Simulation summary

Calculations on La_{Ba} (next to 4 Ag and 3 Cu) in orthorhombic Ag1 Ba2 Cu1 (Pmc2_1) (1 in every 16 substituted) with r²SCAN yield an a-axis length of 4.766 Å, a cell parameter along the b axis of 6.546 Å, a c-axis lattice parameter of 8.633 Å, a mean distance between the dopant and its 7 nearest neighbours of 3.320 Å and a relative change in mean atomic volume of -1.472 %.
Calculations on neutral Al_{i} in trigonal Al3 Ge2 Ni1 Sr3 (P31m) (27-atom supercell) with AM05 yield a density of states N(E) averaged over approximately E_F ± 0.4 eV of 0.349 states/eV per atom.
Calculations on Mg substituting for In (site 2 of 2) in In4AlSb5 (F222) (1 in 12) with r²SCAN yield a substitution energy E_sub of 0.2 eV.
Calculations on an ultrathin sheet of triclinic I2 Nb1 S1 Se1 (P-1) (layer count 2) with HSE06+D3 yield a theoretical band gap E_g of 2.3 eV.
With MACE-MPA-0 (machine-learned potential), we obtain for Li11MgNi4Ag2 (Cm) a polycrystalline shear wave velocity of 1.871 km s⁻¹ and a θ_D from the mean sound velocity of 258.2 K.
Calculations on neutral v_{Bi} (site 2 of 3) in monoclinic Bi5 Cu2 O12 (C2/m) (38-atom supercell) with r²SCAN yield an average outward breathing displacement of the defect's nearest neighbours of 0.220 Å and a maximum displacement of a host atom from its unrelaxed position of 0.784 Å.
With HSE, we obtain for orthorhombic Al2 Ga2 Rh3 Ru1 Ta4 (Imm2) a cell volume per atom of 15 Å3/atom.
With HSE, we obtain for the tetragonal V5Si3(101) surface (10.4 Å thin film) a theoretical band gap E_g of 0.0 eV. Experiment gives bulk V5Si3 (I4/mcm) a band gap of 0 eV (metallic, no gap).